[HSE06 + one-dimensional multiphonon theory] alpha-Al2O3, As at the Al position, net spin 1 μB at charge +1 and 0 μB at charge 0 (remark: one charge is never the lowest (negative U); other routes probably dominate; such values missed their lab check badly, and real capture can be far faster): electron-capture cross section of the +1 charge state at 300 K, direct multiphonon process = 3.1e-22 cm², electron-capture cross section of the +1 charge state at 150 K, direct multiphonon process = 1.7e-22 cm², electron-capture cross section of the +1 charge state at 450 K, direct multiphonon process = 1.8e-21 cm², electron capture coefficient Cn at 300 K by direct multiphonon capture, initial charge state +1 = 5.9e-15 cm³/s, Ea of the electron capture cross section around 300 K, defect initially in charge state +1 = 0.07 eV
[r²SCAN molecular dynamics] uncovered Cu(111) substrate, one impact of a neutral 50 eV Ar atom, incident at 30° from the normal, on a line that passes 0.44 Å from Cu at the top and 1.77 Å from Cu at the top, slab at 0 K, depths below the host's highest atom, negative above it (remark: one trajectory, not a mean): depth of the impinging particle after 23.6 fs of simulation time = -1.10 Å, depth of the impinging particle after 32.6 fs of simulation time = -1.33 Å, depth of the impinging particle after 48.4 fs of simulation time = -2.06 Å, depth of the impinging particle after 64.5 fs of simulation time = -2.88 Å, depth of the impinging particle after 72.5 fs of simulation time = -3.30 Å, depth of the impinging particle after 88.5 fs of simulation time = -4.14 Å